CaHf₂TaN₅ (Cm)
functional: GGA-PBEsol
calculated band gap: 0.94 eV

TlHgS2 (I222)
functional: optB88-vdW
calculated band gap: 1.11 eV
lab value: TlHgS2 (phase not stated): band gap 1.25 eV (300 K, photoconductivity maximum)

BaSi₆ON₈ (Imm2)
functional: DD-r²SCANH with spin-orbit coupling
calculated band gap: 6.69 eV

SnS4 (P1)
functional: r²SCAN+rVV10
calculated band gap: 1.03 eV

LaIrPtGeSi (P4/nmm)
functional: r²SCAN
calculated band gap: 0.00 eV

CsAu₃S₂ (Cmcm)
functional: DD-r²SCANH with spin-orbit coupling
calculated band gap: 3.35 eV

Li₂Pt(OH)₆ (lithium hexahydroxoplatinate(IV)) (P312)
functional: HSE
calculated band gap: 3.93 eV

Li₃Mn₂ZnAs₃ (P3m1)
functional: HSE
calculated band gap: 1.59 eV

CsMg₆Se₆Br (Imm2)
functional: r²SCANh
calculated band gap: 3.73 eV

LuSbO3 (Pnma)
functional: HSE
calculated band gap: 3.59 eV

CaCd₃O₄ (Cmmm)
functional: HSE
calculated band gap: 1.59 eV

TaBS (P-3m1)
functional: HSE06+D3
calculated band gap: 0.00 eV

Cs₄Sn₂I₇Br₅ (Pm)
functional: HSE
calculated band gap: 1.26 eV

Ti₅Se₄S₂Cl₈ (P1̄)
functional: HSE
calculated band gap: 0.46 eV

Na₄MoO₄(SO₄) (F222)
functional: an optimally tuned hybrid with spin-orbit coupling
calculated band gap: 7.68 eV

Cl₆O₇ (C2)
functional: r²SCAN+D4
calculated band gap: 1.24 eV

Li₂HgO₂ (R3̄)
functional: r²SCAN
calculated band gap: 2.68 eV

tolovkite (IrSbS) (P2₁3)
functional: HSE
calculated band gap: 2.20 eV

ReTeSe (F-43m)
functional: HSE
calculated band gap: 0.61 eV

NaTcF₆ (R3̄)
functional: r²SCAN
calculated band gap: 0.33 eV

K4(B3H8)2(B12H12) (C2/m)
functional: GW (G0W0@r²SCAN)
calculated band gap: 8.22 eV

Cs2SrF4 (I4/mmm)
functional: HSE
calculated band gap: 7.61 eV

LiFeS₂ (R3m)
functional: r²SCAN
calculated band gap: 0.85 eV

Rb₂P₂S₆ (Immm)
functional: r²SCAN+rVV10
calculated band gap: 1.98 eV

NaAlS₂ (I4̄2d)
functional: DD-RSH-CAM
calculated band gap: 5.88 eV

K2WO4 (Fd-3m)
functional: r²SCAN
calculated band gap: 5.56 eV

Mg(SO3F)2·2H2O (P21/c)
functional: DD-r²SCANH
calculated band gap: 11.35 eV

LaBe₂H₇ (P1)
functional: HSE
calculated band gap: 3.83 eV

Ca₂MnTeO₆ (P2₁/c)
functional: r²SCAN+U
calculated band gap: 2.13 eV

BaSi₅PN₉ (P1)
functional: r²SCAN
calculated band gap: 4.19 eV

Ag₂BaSe₂ (I4/mmm)
functional: HSE
calculated band gap: 1.60 eV

Ba₂H₃I (P3̄m1)
functional: r²SCANh
calculated band gap: 3.28 eV